Simulation summary

Task: estimate the PBEsol result for Ba2UMnS6 in Fm-3m (uniaxial strain ε = +0.5% along [110]).
Answer: magnetization M 0.50 μ_B/atom

Q: What does BEEF-vdW give for Mn3Pd4 in C2/m (remark: not the ground state)?
A: The magnetization M is 1.92 μ_B/atom.

Task: estimate the WC result for LaRh2O6 in P-31m (+2.4% biaxial strain parallel to (10-10)).
Answer: magnetization M 0.31 μ_B/atom

Q: What does rMS-RPBEl give for Mn2Ni3AlS8 in R-3m?
A: The magnetization M is 0.47 μ_B/atom.

Q: What does r2SCAN give for TiNbO4 in I-4m2 (strained +4.5% in shear between [100] and [001])?
A: The magnetization M is 0.13 μ_B/atom.

Task: estimate the OFR2 result for cubic iron(III) fluoride in Pm-3m (udud magnetic order).
Answer: magnetization M 0.00 μ_B/atom

Q: What does BEEF-vdW give for Co3Cu3Sn2 in Pm?
A: The magnetization M is 0.09 μ_B/atom.

Task: estimate the BEEF-vdW result for CoFeAl in I4mm.
Answer: magnetization M 1.15 μ_B/atom

Q: What does WC give for ZrMnZn3Hg in R3m?
A: The magnetization M is 0.19 μ_B/atom.

Task: estimate the PBEsol result for TiMnPtTl in F-43m (remark: doubtful).
Answer: magnetization M 0.62 μ_B/atom

Q: What does HSE06 give for RbLi2CrO4 in I-42m (spins alternating (101) planes)?
A: The magnetization M is 0.00 μ_B/atom.

Task: estimate the r2SCAN result for V2Ti2O7 in Fd-3m (using the Al2Ti2O7 cell parameters).
Answer: magnetization M 0.36 μ_B/atom